First-principles data

zinc-blende BeS [F-43m], at 3 GPa by PBEsol (remark: without LO-TO splitting) => highest optical phonon frequency at Γ 602 cm^-1
Nb3Ir [Pm-3n] by CHGNet 0.3.0 (machine-learned potential) (remark: without LO-TO splitting) => highest optical phonon frequency at Γ 197 cm^-1